{"formula": "ThRhP (thorium rhodium phosphide)", "sg": "P63/mmc", "case": "(10-12)-oriented surface", "xc": "PET-MAD, on structures that it relaxed and DFT didn't", "remark": "on (10−12), nearest to Rh and Th", "barrier to splitting gaseous CH4 by a learned potential, which relaxed the structures [eV]": 0.73, "transition-state energy for splitting CH4 by a learned potential, which relaxed the structures [eV]": 0.73}